Computed values

formula, functional, remark, result
TiW(110) [bcc (110)] grown on LuVO4(100), r²SCAN+rVV10, this method failed a lab check: work of separation, work of separation 2.34 J/m²
AgMg(110) in contact with LaScO3(100) (orthorhombic perovskite type), r²SCAN+rVV10, this method failed a lab check: a work of adhesion's change between two substrates, work of separation 1.18 J/m²; work of adhesion (at most twice the metal's surface energy) 1.18 J/m²; contact angle 85 degrees
TiAlN2(001) [rock salt (100)] grown on TiW(100) [bcc (100)], r²SCAN+rVV10, -, work of separation 3.21 J/m²; shortest distance across 2.33 Å; contact potential -2.25 eV
NdMg2(100) grown on YSe(100), r²SCAN+rVV10, -, work of separation 1.03 J/m²; shortest distance across 2.88 Å; contact potential 0.38 eV
P21/c XeF3(010) on F-43m CdSe(100), r²SCAN+rVV10, -, work of separation 1.62 J/m²; shortest distance across 1.82 Å; interface dipole -0.89 eV
Cu(111) grown on Au(111), r²SCAN+rVV10, -, work of separation 2.87 J/m²; shortest distance across 2.50 Å; contact potential -0.35 eV
"Ga2AsP(112) [zincblende (110)] grown on Si(110), coincidence cell 2", r²SCAN+rVV10, -, work of separation 2.69 J/m²; shortest distance across 2.29 Å; interface dipole -0.21 eV
SiS2(100) grown on hexagonal MoTe2(0001), r²SCAN+rVV10, -, work of separation 0.15 J/m²; shortest distance across 3.75 Å; interface dipole -0.11 eV
Pt2Si3(0001) grown on Mg(0001), r²SCAN+rVV10, -, work of separation 2.21 J/m²; shortest distance across 2.59 Å; contact potential 0.83 eV
AlGa3N4(010) [wurtzite (11-20)] grown on Sb2Te3(0001), r²SCAN+rVV10, -, work of separation 0.47 J/m²; shortest distance across 2.86 Å; interface dipole 0.62 eV
MoSi2(001) grown on CoSi2(111), r²SCAN+rVV10, -, work of separation 3.21 J/m²; shortest distance across 2.30 Å; contact potential -0.61 eV
HgCdAsBr in bilayer form, r²SCAN+rVV10, -, work of separation 0.362 J/m²; shear stiffness 9.8 GPa/nm; gap between the layers' outermost nuclei 0.217 Å